Crystal & Space group & Case & Method & Remark & Result \\
\hline
C7H8S & #4 & biaxially strained by +3.6% in the (010) plane, cell otherwise fixed & rVV10 & - & directionally averaged hole effective mass (harmonic mean) 6.396 m_0; energy relative to the unstrained structure 1.508 meV atom⁻¹; mean in-plane stress σ∥ (positive = tensile) 0.605 GPa \\
Ga2Si2Se7 & C2/m & - & DFT-r2SCAN & doubtful: the gap is so narrow that the bands may be inverted & directionally averaged hole effective mass (harmonic mean) 0.875 m_0 \\